- Li8Ge (No. 139): PET-OMat-S (machine-learned potential) C44 11.01 GPa, νH 0.344, longitudinal sound velocity vl (polycrystalline) 4.577 km/s, speed of sound (shear waves, polycrystal) 2.232 km/s, Debye temperature (elastic) 287.9 K
- Cu3NbTe4 (No. 121): PET-OMAD-S (machine-learned potential) C44 13.30 GPa, νH 0.416, longitudinal sound velocity vl (polycrystalline) 3.491 km/s, speed of sound (shear waves, polycrystal) 1.323 km/s, Debye temperature (elastic) 150.0 K